DFT results

Ag4Au4Pd in #139, (001) facet, slab thickness = 8.0 Å by optPBE-vdW (remark: doubtful: it includes the strain energy of another functional's geometry) → γ_surf 1.07 J/m2
Li3Ba3SbBi2 in #189 by MACE-MPA-0 (machine-learned potential) → formation energy per atom -0.80 eV/atom
Ge2Si13As in #1, close dopant pair by PET-OMAD-S (machine-learned potential) → E(pair) − E(isolated defects) 0.467 eV
CuCoRu2 in #187, (11-20) facet, slab thickness = 7.8 Å by r2SCAN → theoretical electronic band gap 0.00 eV
Cs2CeCl6 in Fm-3m, (111) surface, 18.3 Å film by HSE06 → ionisation energy 7.95 eV
TiHfFeLiO6 in #146 by HSE06 → elastic modulus C44 50.06 GPa, maximum site-projected spin moment 4.138 μ_B, energy of mixing ΔE_mix (reference states: LiFeTi2O6 and LiFeHf2O6, both in space group R3) 4.923 meV/atom, ν_VRH 0.309, polycrystalline longitudinal elastic wave velocity vl 6.293 km s⁻¹, polycrystalline shear wave velocity 3.308 km s⁻¹
AlAg2BaSe4 in #23, neutral Al vacancy (V(Al)), 32-atom supercell by r2SCAN → D(E) averaged from about 0.4 eV below to about 0.4 eV above EF 0.299 states/eV per atom
Sb3As5Te6 in Pm by MACE-MPA-0 (machine-learned potential) → Debye temperature from elastic constants 178.6 K
Sc5CuZn4 in P4/mmm by PBEsol → formation energy per atom -0.36 eV/atom
In2MgAs2, (10-10) surface slab, thickness t ≈ 10 Å (ordered-cell indices) by HSE06 (remark: doubtful) → D(E) averaged from about 0.2 eV below to about 0.2 eV above EF 0.486 states/eV per atom
Cu5MgO8 in #119, Au atom occupying a Cu lattice site (Au(Cu)) (4-fold site), 1/10 substitution by N12 (remark: not the ground state) → D(E) averaged from about 0.4 eV below to about 0.4 eV above EF 1.068 states/eV per atom, net μ_spin per cell 0.004 μ_B, maximum site-projected spin moment 0.002 μ_B
La2C2N4O in #15, Br atom occupying an O lattice site (Br(O)), 1/6 substitution by PBEsol (remark: doubtful: the cell isn't fully relaxed) → net μ_spin per cell 1 μ_B, maximum site-projected spin moment 0.090 μ_B